Calculations on HfCrAl4 [Pmma] with PBEsol yield a magnetic moment of 0.17 μB per atom.
With PBEsol, we obtain for SrLaAgZn [Pm] an a of 4.039 Å, a unit-cell edge length b of 4.754 Å, a c lattice constant of 6.197 Å, a D_calc of 5.899 g/cm^3, a mean NN distance of 3.019 Å and an average distance from Sr to its 7 nearest neighbors of 3.266 Å.